DFT results

compound & symmetry & method & calculated band-gap energy [eV] \\
\hline
InB6As7 & R3 & evGW@r2SCAN & 1.93 \\